Simulation summary

GaSi2As (Pmn21) by DFT (r2SCAN) -> magnetic moment 0.00 μB/atom
La3Ir2Cu (Pnma), (001) facet by DFT (r2SCAN) -> r²SCAN adsorption energy E_ads of molecularly adsorbed CH4 -0.15 eV
thortveitite-type Sc2Ge2O7 (C2/m) by DFT (r2SCAN) -> formation enthalpy -2.76 eV/atom
BaIrIn4 (Pmma), (101) surface by DFT (r2SCAN) -> E_surf 0.85 J/m2
Bi4Mn6O19 (I23) by SCAN -> theoretical density 7.57 g/cm3, DOS(EF) 0.30 per eV per atom
ST12 germanium, (101) facet by DFT (r2SCAN) -> E_surf 0.78 J/m2 [experimental value: Ge (Fd-3m): surface energy 1.06 J/m² ({111} implied)]
TiNiAl (Imma) by DFT (r2SCAN) -> current spin polarization (I_maj − I_min)/(I_maj + I_min) -23 %, smallest principal value of the plasma frequency tensor 3.30 eV, largest plasma energy ħω_p along any direction 4.03 eV, ρλ product 12.5 10⁻¹⁶ Ω m², (ρλ)_min (best transport axis) 10.9 10⁻¹⁶ Ω m², ρλ figure of merit along the least favorable axis 14.3 10⁻¹⁶ Ω m²
Ta2Fe3GaAs (R3m) by DFT (r2SCAN) -> volume 13.7 Å³/atom
La3Sc2Ga3O12 garnet by DFT (PBEsol) -> B0 150 GPa
ScTiAsP (P4/nmm), (001) facet, slab: large by learned potential, on a structure that it relaxed and DFT didn't -> hydrogen adsorption energy predicted by a machine-learning interatomic potential on a structure optimised by the potential rather than by DFT 0.54 eV, CO adsorption energy E_ads by machine-learned force field (MLFF-optimised geometry, not re-optimised with DFT) -0.75 eV, E_ads(H) − E_ads(CO) (ML potential energies and geometry, not DFT-relaxed) 1.29 eV
InAlTe2 (I4/mcm), neutral Te vacancy by r2SCAN+rVV10 -> change in net magnetic moment per vacancy 0.00 Bohr magnetons
ThHf2O6 (P-31m) by hybrid DFT (HSE06) -> calculated direct band gap 6.20 eV, calculated band gap with SOC 6.16 eV
Li2SrS2 (P-3m1) by hybrid DFT (HSE06) -> calculated direct band gap 4.87 eV
Ba2As7I (P213), (110) facet by DFT (r2SCAN) -> ionization potential 4.36 eV
La3AsS3 (P213) by DFT (r2SCAN) -> modulus of rigidity 39 GPa, Young's modulus 99 GPa
Gd2LuMg2Si3O11N (I-4) by PBEsol, at the ground state's structure -> estimated energy separation from the Ce³⁺ 5d state to the conduction band minimum 0.31 eV
Bi2Sb3As3O12 (Pc) by DFT (r2SCAN) -> fractional area of the dominant set of symmetry-equivalent faces on the Wulff polyhedron 75 %, area-averaged γ of the equilibrium crystal shape (ECS) 0.20 J/m2
Ca3Si8H (R-3m), (0001) facet by RPBE -> RPBE E_ads(H2O, molecular) -0.34 eV
Na13Nb4O17 (P-1) by DFT (r2SCAN) -> volume 12.1 Å³/atom
Cs16TlAg8Bi7Cl48 (Fm-3m), (100) facet by DFT (r2SCAN) -> E_surf 0.23 J/m2
CdZn2BeTe4 (Pmc21), H_i by r2SCAN+rVV10, against HSE06's band edges -> deepest defect energy level (above the VBM or below the CBM, whichever is closer) 0.86 eV, donor ionisation energy (EC − ED) 1.68 eV, acceptor level above the VBM 0.86 eV, defect formation energy of interstitial hydrogen in the +1 charge state for EF at the top of the valence band 1.23 eV
TiNiRh2 (P63/mmc) by DFT (r2SCAN) -> theoretical density 9.79 g/cm3, energy relative to the most stable decomposition products 37 meV/atom, crystal binding energy relative to isolated atoms 5.63 eV/atom, DOS(EF) 0.81 per eV per atom
ordered HfSb0.5As0.5 (P63/mmc) by DFT (r2SCAN) -> formation enthalpy -0.92 eV/atom
Cs11NaMg2Ge16 (P21) by DFT (r2SCAN) -> theoretical density 3.58 g/cm3, crystal binding energy relative to isolated atoms 2.75 eV/atom
ordered Mg0.5Cd0.5S (R32) by hybrid DFT (HSE06) -> calculated energy gap 3.09 eV
Pr9In2As8 (R-3m) by r2SCAN+rVV10 -> volume 28.5 Å³/atom
SrCu2SiS4 (I-42m), face: (0 0 1) by r2SCAN+rVV10 -> area fraction of {001} facets in the Wulff shape 25 %
Be2SeS (I-42d) by evGW0 from r2SCAN -> smallest direct gap from eigenvalue self-consistent GW0 4.61 eV
KLiMnAs2O6 (P21) by r2SCANh -> calculated direct band gap 4.23 eV, calculated band gap with SOC 4.18 eV, theoretical density 3.27 g/cm3, energy relative to the most stable decomposition products 49 meV/atom
Pb3Zr2TiO9 (P3m1) by DFT (r2SCAN) -> volume 13.9 Å³/atom
Ta3MoC4 (Pm-3m) by DFT (r2SCAN) -> area-averaged γ of the equilibrium crystal shape (ECS) 1.57 J/m2, flatness of the equilibrium crystal habit 1, equilibrium crystal shape (ECS) elongation 1, formation energy of a 5 nm nanoparticle -0.311 eV/atom
KBa3CuTe4 (R3m) by r2SCANh -> formation enthalpy -1.66 eV/atom